{"compound": "HfTiO4", "space_group": "I-4m2", "system": "+2.4% biaxial strain in the (001) plane", "method": "DFT-LDA", "E(ε) − E(0) [meV atom⁻¹]": 13.06, "mean biaxial stress (tension positive) [GPa]": 7.322}
{"compound": "LaBiFe2O6", "space_group": "R3", "system": "(11-20)-plane biaxial strain: -1.5%", "method": "PET-OMat-S+D3(BJ) (machine-learned potential)", "E(ε) − E(0) [meV atom⁻¹]": 4.069, "mean biaxial stress (tension positive) [GPa]": -3.596}
{"compound": "Hf2Sn2S7Se", "space_group": "Cm", "system": "ε_[001] = +3%, uniaxial", "method": "GGA-PBEsol", "E(ε) − E(0) [meV atom⁻¹]": 3.531, "uniaxial tensile stress (negative in compression) [GPa]": 1.564}
{"compound": "CdMgSSe", "space_group": "P3m1", "system": "(0001)-plane biaxial strain: +0.75%", "method": "GGA-PBEsol", "E(ε) − E(0) [meV atom⁻¹]": 0.723, "mean biaxial stress (tension positive) [GPa]": 0.635}
{"compound": "hcp Ag", "system": "(11-20)-plane biaxial strain: -1.5%", "method": "SevenNet-0 (machine-learned potential)", "E(ε) − E(0) [meV atom⁻¹]": 2.161, "mean biaxial stress (tension positive) [GPa]": -1.253}
{"compound": "TiWO5", "space_group": "Pmn21", "system": "+4.5% shear strain between [010] and [001]", "method": "GGA-PBE", "E(ε) − E(0) [meV atom⁻¹]": 4.623, "shearing stress (τ) [GPa]": 2.415}
{"compound": "IrCo2", "space_group": "P3m1", "system": "ε_[1-100] = -0.5%, uniaxial", "method": "MACE-MPA-0 (machine-learned potential)", "E(ε) − E(0) [meV atom⁻¹]": 0.391, "uniaxial tensile stress (negative in compression) [GPa]": -2.029}
{"compound": "PdNi2ZnSb4", "space_group": "P2/m", "system": "(100)-plane biaxial strain: -1.5%", "method": "MACE-MPA-0 (machine-learned potential)", "E(ε) − E(0) [meV atom⁻¹]": 4.338, "mean biaxial stress (tension positive) [GPa]": -2.368}
{"compound": "akimotoite (MgSiO3)", "space_group": "R-3", "system": "+2% uniaxial strain along [0001], other dimensions held", "method": "rigid-ion Morse (force field)", "E(ε) − E(0) [meV atom⁻¹]": 3.954, "uniaxial tensile stress (negative in compression) [GPa]": 6.718}
{"compound": "CaF2-type NiSi2", "system": "(001)-plane biaxial strain: -0.75%", "method": "MACE-MPA-0 (machine-learned potential)", "E(ε) − E(0) [meV atom⁻¹]": 0.897, "mean biaxial stress (tension positive) [GPa]": -1.433}
{"compound": "Cd2HgZnS4", "space_group": "P3m1", "system": "(0001)-plane biaxial strain: -0.8%", "method": "PET-OMAD-S (machine-learned potential)", "E(ε) − E(0) [meV atom⁻¹]": 0.853, "mean biaxial stress (tension positive) [GPa]": -0.756}
{"compound": "Fe4Se3Te", "space_group": "Pmm2", "system": "(001) in-plane biaxial strain of +2%, no out-of-plane cell relaxation", "method": "SevenNet-l3i5 (machine-learned potential)", "E(ε) − E(0) [meV atom⁻¹]": 6.979, "mean biaxial stress (tension positive) [GPa]": 3.396}
{"compound": "SnGeO4", "space_group": "Pmn21", "system": "+3% uniaxial strain along [100]", "method": "rigid-ion Morse (force field)", "E(ε) − E(0) [meV atom⁻¹]": 10.02, "uniaxial tensile stress (negative in compression) [GPa]": 9.898}
{"compound": "RbLaS2", "space_group": "R-3m", "system": "-2% biaxial strain in the (0001) plane", "method": "PET-OMat-S (machine-learned potential)", "E(ε) − E(0) [meV atom⁻¹]": 6.464, "mean biaxial stress (tension positive) [GPa]": -1.694}
{"compound": "tetragonal perovskite BaTiO3", "system": "(100)-plane biaxial strain: -1%", "method": "r2SCAN+SOC", "E(ε) − E(0) [meV atom⁻¹]": 1.941, "mean biaxial stress (tension positive) [GPa]": -2.458}
{"compound": "W4SSe7", "space_group": "P3m1", "system": "ε = +3.6% along [1-100], all other strain components zero", "method": "GFN1-xTB (tight binding)", "E(ε) − E(0) [meV atom⁻¹]": 12.71, "uniaxial tensile stress (negative in compression) [GPa]": 5.811}
{"compound": "Sr2RuSnO6", "space_group": "I4/m", "system": "ε_[001] = -0.5%, uniaxial", "method": "MACE-MPA-0 (machine-learned potential)", "E(ε) − E(0) [meV atom⁻¹]": 0.190, "uniaxial tensile stress (negative in compression) [GPa]": -0.914}
{"compound": "CuInW2O8", "space_group": "C2/c", "system": "(001)-plane biaxial strain: -0.5%", "method": "PET-OMAD-S (machine-learned potential)", "E(ε) − E(0) [meV atom⁻¹]": 0.320, "mean biaxial stress (tension positive) [GPa]": -0.865}
{"compound": "BN", "space_group": "P-6m2", "system": "ε_[11-20] = +1%, uniaxial", "method": "DFT-LDA", "E(ε) − E(0) [meV atom⁻¹]": 2.304, "uniaxial tensile stress (negative in compression) [GPa]": 8.733}
{"compound": "GaAl3O6", "space_group": "Cm", "system": "(001)-plane biaxial strain: +0.75%", "method": "PET-MAD-S 1.6 (machine-learned potential)", "E(ε) − E(0) [meV atom⁻¹]": 1.353, "mean biaxial stress (tension positive) [GPa]": 2.955}
{"compound": "ZnGeAs2", "space_group": "R3m", "system": "[1-100]–[0001] shear strain: +5.4%", "method": "GGA-PBEsol", "E(ε) − E(0) [meV atom⁻¹]": 5.706, "shearing stress (τ) [GPa]": 1.458}
{"compound": "ferroelectric LiTaO3", "system": "(11-20) in-plane biaxial strain of +2.4%, no out-of-plane cell relaxation", "method": "DFT-LDA", "E(ε) − E(0) [meV atom⁻¹]": 12.43, "mean biaxial stress (tension positive) [GPa]": 7.709}
{"compound": "Dion–Jacobson layered perovskite CsLaNb2O7", "system": "ε_[100] = +1%, uniaxial", "method": "GGA-PBE", "E(ε) − E(0) [meV atom⁻¹]": 0.890, "uniaxial tensile stress (negative in compression) [GPa]": 1.944}
{"compound": "Ga4SbAs3", "space_group": "P-43m", "system": "ε = +3% along [110], all other strain components zero", "method": "GFN1-xTB (tight binding)", "E(ε) − E(0) [meV atom⁻¹]": 6.380, "uniaxial tensile stress (negative in compression) [GPa]": 2.627}
{"compound": "YScInN3", "space_group": "I4mm", "system": "(100)-plane biaxial strain: +2%", "method": "GGA-PBEsol", "E(ε) − E(0) [meV atom⁻¹]": 11.35, "mean biaxial stress (tension positive) [GPa]": 6.872}
{"compound": "B1 PbS", "system": "ε_[111] = +3.6%, uniaxial", "method": "SCAN", "E(ε) − E(0) [meV atom⁻¹]": 5.833, "uniaxial tensile stress (negative in compression) [GPa]": 2.117}
{"compound": "Zn2SSe", "space_group": "P3m1", "system": "+1.5% biaxial strain in the (0001) plane, other dimensions held", "method": "PET-MAD-S 1.6 (machine-learned potential)", "E(ε) − E(0) [meV atom⁻¹]": 4.599, "mean biaxial stress (tension positive) [GPa]": 2.248}
{"compound": "MgZnO2", "space_group": "R-3m", "system": "(0001)-plane biaxial strain: -1.5%", "method": "rev-vdW-DF2", "E(ε) − E(0) [meV atom⁻¹]": 4.529, "mean biaxial stress (tension positive) [GPa]": -5.390}
{"compound": "CoCu", "space_group": "C2/m", "system": "[001]–[010] shear strain: +3.38%", "method": "PET-OMat-S (machine-learned potential)", "E(ε) − E(0) [meV atom⁻¹]": 2.383, "shearing stress (τ) [GPa]": 1.979}
{"compound": "CdZn2S3", "space_group": "R3", "system": "(0001)-plane biaxial strain: +1%", "method": "Stillinger-Weber (force field)", "E(ε) − E(0) [meV atom⁻¹]": 2.055, "mean biaxial stress (tension positive) [GPa]": 1.528}
{"compound": "Ba2Si", "space_group": "Fm-3m", "system": "(001)-plane biaxial strain: -1.5%", "method": "GGA-PBEsol", "E(ε) − E(0) [meV atom⁻¹]": 3.401, "mean biaxial stress (tension positive) [GPa]": -0.868}
{"compound": "hexagonal InN", "system": "ε = +2.4% along [0001], all other strain components zero", "method": "SevenNet-0 (machine-learned potential)", "E(ε) − E(0) [meV atom⁻¹]": 5.365, "uniaxial tensile stress (negative in compression) [GPa]": 4.446}